Calculated properties

## cubic Cs₃MnS₄ (I-43m)
DFT (PBE) results
ΔEf: -0.92 eV/atom